Computed values

Ba₂LaSbO₆ (space group R3̄, no. 148), Ba_La defect by r2SCAN with HSE06 band edges → N_unpaired (q = +1) 0.00, N_unpaired (q = 0) 1, N_unpaired (q = -1) 0.00
monoclinic hafnium oxide, (Sn_Hf–In_Hf) defect complex by HSE (remark: the host may rearrange around In_Hf–Sn_Hf(+1)) → (+1/0) level relative to the valence band maximum 0.33 eV, (+1/0) level's depth below the conduction band minimum 5.35 eV
Ce3AlTiS7 (space group P63), (10-11) surface, ending in half a plane of S over half a plane of S and Ti, from the bulk band edges by r²SCAN → electron affinity (EA) 4.4 eV
Na₂Te₂O₅ (sodium ditellurite) (space group C2/c, no. 15), V_Na defect, at (0.17, 0.01, 0.71), Wyckoff 8f, defect E_form minimized over allowed chemical potentials by r2SCAN with HSE06 band edges (remark: further charges may be stable) → formation energy ΔEf with the Fermi level at the center of the bandgap 0.41 eV
(001) AgHgPS₄ surface (space group Pc, no. 7), outermost layer half a layer of Hg, subsurface S, from the bulk band edges by r²SCAN → electron affinity (EA) 4.2 eV
(100) CsSnSe₃ surface (space group P1̄, no. 2), outermost layer Se, subsurface CsSnSe by r2SCAN+rVV10 → surface formation energy 0.3 J/m2
Ca₃(PO₄)₂ (tricalcium phosphate) (space group R3̄m, no. 166), (0001) surface, outermost layer Ca, subsurface 3 O by r²SCAN → surface formation energy 0.8 J/m2
wurtzite beryllium selenide, Al_Be defect by HSE → (+1/-1) level relative to the valence band maximum 3.39 eV, (+1/-1) level's depth below the conduction band minimum 0.73 eV
BaCu(CO₃)F₂ (space group Pbcm, no. 57), neutral V_Ba defect, Ba-rich by r²SCAN → energy of formation with atoms fixed at their unrelaxed positions 10.81 eV, net moment change 2 Bohr magnetons
Sr3CaO4 (space group Cmmm), (010) surface, ending in Sr2O2 over SrCaO2, from the bulk band edges by r²SCAN → IP 3.6 eV
Nb2Te3O11 (space group P21212), (011) surface, ending in O (out of TeO2) over O, O, Te, O, TeO (out of TeO2) and O, from the bulk band edges by r²SCAN → electron affinity (EA) 4.3 eV
(001) Sr₂LaSbO₆ surface (space group P2₁/c, no. 14), outermost layer O, subsurface O and LaSb, from the bulk band edges by HSE → electron affinity (EA) 0.6 eV